Compound; Space group; Method; Remark; Calculated band gap [eV]
Ag2GeSeS2; Cmc21; r2SCAN meta-GGA; -; 0.78
holmium aluminate perovskite; -; r2SCANh; 4f levels left out; 7.46
SrGaBO₃F₂; P6̄2c; HSE06 hybrid DFT; -; 7.18
In2Ti2O7; C2/m; r2SCANh; -; 4.70
intermetallic NdZnGa₃; I4mm; r2SCAN meta-GGA; 4f levels left out; 0.00
scandium indium nitride Sc₂InN; P6₃/mmc; rev-vdW-DF2; -; 0.00
Cd₂SbTe; P6̄m2; r2SCAN+rVV10; -; 0.00
Bi7Ti4NbO21; C2; HSE06 hybrid DFT; -; 3.80